Calculated properties

At the DSH level, HgSe in Pnma, no. 62 shows a computed VBM–CBM gap of 2.14 eV. When HgSe (F-43m) is measured, the band gap is 0.0 eV (zero-gap material).